Compound & Case & Theory & Remark & Result \\
\hline
S–Ir pair (neutral atoms, isolated) & lowest electronic state found, interaction energy divided by the bare nuclear Coulomb repulsion & scalar-relativistic r2SCAN & not checked against measurements; lacks spin-orbit coupling, which matters here & screening function φ(1.6 Å) 8.1e-05; screening function φ(1.8 Å) -0.000352; screening function φ(2 Å) -0.000542 \\
amorphous TiO2 surface bearing 4.1 OH groups per nm² & reaction O-H* + MoO2Cl2 → O-MoO2Cl* + HCl at a full inhibitor layer of ethanol (bound by EtOH + OH* → C2H5O* + H2O; 4.1 per nm²), less one molecule per cell,, at a gas pressure of 10 Pa, in a 1.46 nm² simulation cell & transition-state theory on optB88-vdW//r2SCAN+rVV10 & not checked against measurements; from a constrained structure, not a true saddle; one patch of a glass that a learned potential made; the products lie above the transition state; with estimated vibrations & log k (base 10, k in s⁻¹) for the surface reaction from the adsorbed state at 400 °C 4.8 \\